First-principles data

compound, case, method, length of the new Si-I bond in the product [Å]
Si(100) (2×1) reconstructed surface with every dimer atom capped by one H, "reaction Si-H* + SiH2I2 → Si-I* + SiH3I, 1.18 nm² cell", r²SCAN+rVV10, 2.48